formula & symmetry & system & measured & method & remark & result \\
\hline
Ca$_{2}$LaIr(1 0 0) slab & #62 & thickness t = 7.5 Å & - & DFT-r2SCAN & - & work function 2.65 eV \\
Ru3Pt5 & P4/mmm & - & - & DFT-HSE06 & - & density of states within about 0.4 eV of the Fermi level 0.928 states/eV per atom \\
SrVO3 & P21/m & (010) surface, 4.0 Å film & - & DFT (LDA) & - & ionization energy 2.52 eV \\
ordered Sr$_{0.25}$Ca$_{0.75}$Se & #74 & - & - & PBEsol+D3(BJ) & doubtful: it includes the strain energy of another functional's geometry & energy of formation -2.07 eV/atom \\
La$_{2}$AgSi$_{2}$(0 1 0) slab & #12 & thickness t = 6.6 Å & - & DFT-r2SCAN & - & calculated band gap 0.00 eV \\
SrLaGa$_{2}$ & #2 & cadmium atom occupying a gallium lattice site (8-fold site), 1/16 substitution & - & HISS & - & density of states within about 0.4 eV of the Fermi level 0.537 states/eV per atom \\
Sr$_{2}$Ca(1 1 0) slab & #139 & thickness t = 5.8 Å & - & DFT-PBEsol & - & density of states within about 0.2 eV of the Fermi level 1.223 states/eV per atom \\
In3Ga3P2Sb4 & Cm & - & - & mBEEF & - & density of states within about 0.4 eV of the Fermi level 0.089 states/eV per atom \\
KTlS$_{3}$ & #9 & phosphorus atom occupying a sulfur lattice site (next to 2 S), 1/24 substitution & - & DFT-PBEsol & - & net spin moment of the cell 1 μB; largest spin moment on one atom 0.190 μB \\
RuRh$_{4}$(0 0 1) slab & #87 & thickness t = 5.7 Å & - & DFT-HSE06 & - & density of states within about 0.2 eV of the Fermi level 0.948 states/eV per atom \\
Mn$_{2}$PtNi$_{9}$ & #65 & - & - & HSE03 & - & density of states within about 0.4 eV of the Fermi level 0.329 states/eV per atom; spin polarisation near the Fermi level -36.81 %; largest spin moment on one atom 3.953 μB \\
La$_{2}$Au & #62 & - & - & r²SCAN+SOC & - & calculated band gap 0.00 eV \\
Mg$_{2}$Cd$_{2}$ZnTe$_{5}$ & #8 & neutral magnesium antisite on the zinc site, vs. pure elements, 40 atoms/cell & - & optB88-vdW & doubtful: it includes the strain energy of another functional's geometry & defect formation energy -1.24 eV \\
MnCo$_{2}$Se$_{6}$ & #12 & two-dimensional crystal, layer number N = 1 & - & rVV10 & - & density of states within about 0.2 eV of the Fermi level 0.506 states/eV per atom; spin polarisation near the Fermi level 9.87 %; largest spin moment on one atom 2.751 μB \\
P2S5 & C2/c & - & - & DFT (LDA) & - & calculated widest gap near the Fermi level 1.635 eV; calculated gap between filled and empty levels 1.635 eV \\
Sc$_{3}$Pd$_{2}$Cu(1 1 0) slab & #123 & thickness t = 6.9 Å & - & DFT-r2SCAN & - & calculated band gap 0.00 eV \\
ZrFe$_{3}$B$_{2}$ & #191 & sulfur atom occupying a boron lattice site, 1/12 substitution & - & DFT-PBEsol & - & lattice constant a 4.848 Å; lattice constant c 3.064 Å; mean distance from the doped site to its 6 nearest neighbours 2.149 Å; change in volume per atom 1.294 % \\
InGa$_{2}$AlAs$_{4}$ & #82 & - & - & DFT-HSE06 & - & calculated widest gap near the Fermi level 1.430 eV; calculated gap between filled and empty levels 1.430 eV \\
Cu2HgSnTe4 & I-42m & - & a = 6.162 Å (tetragonal) & DFT-r2SCAN & - & lattice constant a 6.293 Å; lattice constant c 12.29 Å \\
InAl$_{4}$P$_{3}$Sb$_{2}$ & #8 & - & - & DFT-HSE06 & - & calculated widest gap near the Fermi level 1.576 eV; calculated gap between filled and empty levels 1.576 eV \\
InCu$_{3}$O$_{2}$(0 1 0) slab & #64 & thickness t = 11.0 Å & - & MACE-MPA-0 (machine-learned potential) & - & surface energy 0.16 J/m2 \\
TaWN & #129 & antimony atom occupying a tantalum lattice site, 1/8 substitution & - & WC & doubtful: it includes the strain energy of another functional's geometry & substitution energy 5.34 eV \\
Ni$_{4}$Au$_{2}$Si$_{7}$(0 0 1) slab & #12 & thickness t = 7.5 Å & - & DFT-r2SCAN & - & mean distance to the nearest neighbour 2.305 Å; distance between the film's outermost nuclei 6.086 Å; shortest distance between two atoms 2.227 Å \\
Rh$_{5}$Cu(1 1 0) slab & #12 & thickness t = 10.2 Å & - & BEEF-vdW & - & calculated band gap 0.00 eV \\